Al2InP3 [P6322] | SCAN (remark: doubtful: it includes the strain energy of another functional's geometry) | mixing enthalpy with respect to P63/mmc AlP and P63/mmc InP: 89.00 meV per atom
AlIn5P6 [P-31m] | r²SCAN (remark: doubtful: the cell and its end members may not have kept one structure) | mixing enthalpy with respect to P63/mmc AlP and P63/mmc InP: 35.78 meV per atom